GGA-PBEsol gives ordered Ga1.5Al0.5PN in No. 38 a formation energy of -0.4 eV per atom. HSE06 hybrid DFT predicts that ordered Ba0.5Ca0.5ZnGe in No. 164 (on the lattice of BaCaZn2Sn2) has a density of states within about 0.2 eV of the Fermi level of 0.055 states/eV per atom.